formula & symmetry & functional & structural energy difference relative to the C2/c form [meV per atom] \\
\hline
low cristobalite (silica) & - & BKS (force field) & 9.52 \\
SbO2 & Fm-3m & MACE-MPA-0 (machine-learned potential) & 337.0 \\
ilmenite-type lithium tantalate & - & MACE-MPA-0 (machine-learned potential) & -13.98 \\